r2SCAN predicts that an O atom (bonded to 3 Ga; 2.77 Å from the defect) at interstitial H (charge -1; as H on metal; nearest metals Ga at 1.8 Å, In at 1.9 Å, Ga at 3.1 Å, Ga at 3.3 Å and Ga at 3.3 Å) in amorphous oxide with a metal composition of In:Ga:Zn = 1:3:2 (remark: not checked against measurements; a learned potential made the glass; usually not the lowest form at this charge; includes a lasting rearrangement of the glass; without the cell's charged background, about 0.2 eV higher per unit of positive charge; with the core hole its sign may differ) has an initial-state contribution to the O 1s binding energy shift from the average over O atoms in the defect-free film of 0.94 eV and a change in the atom's initial-state O 1s binding energy on introducing the defect of -0.06 eV.
PBEsol on HSE06 geometries gives an Al dopant on a B site (Al_B) in h-BN (P63/mmc) (at the measured lattice, charge -1, spin 1/2, about Cs symmetry, nucleus: Al with 3 N at 1.78 to 1.79 Å, part of the defect, 2.42 Å from the atom with the most spin) (remark: this charge is never the stable one) an e²qQ/h of ²⁷Al of 9.68 MHz and a spin-up minus spin-down electron count in the atom's Voronoi cell of 0.225 electrons.
PW6B95-D3(BJ)//ωB97X-D3(BJ) predicts that the pre-reaction complex of the gas-phase abstraction Al(N(CH3)2)3 + Br → Al(CH3NCH2)(N(CH3)2)2 + HBr (S = 1/2) (remark: not checked against measurements) has an enthalpy relative to the separated reactants at 298 K of -213.4 kJ/mol.
optB88-vdW//rev-vdW-DF2 predicts that adsorbed Ni(CH2CHCH2)2 on Si-terminated NiSi2(111) carrying 7.8 pre-adsorbed H per nm² (cell cross-section 1.15 nm^2) (remark: the same calculation in rev-vdW-DF2 missed its lab check on clean surfaces; the layer rearranges into a higher form than its reference, and a lower one may exist) has a ΔE_ads (negative for stable adsorption) of -1.53 eV and an E_ads − E_ads(clean surface), positive if weaker of 1.46 eV.